DFT results

Task: estimate the BEEF-vdW result for the point defect Oᵢ× in D03 Fe₃Al (32-atom cell).
Answer: DOS within ~0.4 eV of EF 0.863 states/eV per atom, spin polarisation of the electronic states near the Fermi level -41.70 %, total spin magnetic moment of the cell 50.49 μB and largest single-site spin moment (m_max) 2.451 μB

Q: What does DFT-HSE06 give for Pd₇SnP₂Te₂ (I4/mmm)?
A: The DOS within ~0.4 eV of EF is 0.303 states/eV per atom.

Q: What does DFT-HSE06 give for TiTa₅Pt₂ (P4̄m2)?
A: The DOS within ~0.4 eV of EF is 0.588 states/eV per atom, the G_VRH is 121.4 GPa, the VRH-averaged elastic modulus E is 310.7 GPa, the elastic tensor component C11 is 469.5 GPa, the elastic tensor component C12 is 120.9 GPa and the elastic tensor component C13 is 119.3 GPa.

Q: What does DFT-PBEsol give for the point defect Ba_Sr in SrMg₅ (P6/mmm) (1 in 12)?
A: The DOS within ~0.4 eV of EF is 0.602 states/eV per atom.